{"compound": "SbAsSSeI2", "space_group": "P21, monoclinic", "system": "2/2 superlattice", "method": "PBE+D3(BJ)", "conduction-band effective mass [m0]": 0.30}
{"compound": "ordered ScGa0.5Al0.5O3", "space_group": "R3, rhombohedral", "method": "vdW-DF-cx", "conduction-band effective mass [m0]": 0.62}
{"compound": "Rb2Li2SeS", "space_group": "Pmm2", "system": "3 + 3 superlattice", "method": "PBEsol", "hole conductivity effective mass (directional harmonic mean) [m0]": 1.026}
{"compound": "molybdenum ditelluride", "system": "two-dimensional crystal, bilayer, parallel stacking, Te above a hollow site", "method": "HSE06", "remark": "doubtful", "valence band maximum below the vacuum level [eV]": 5.13}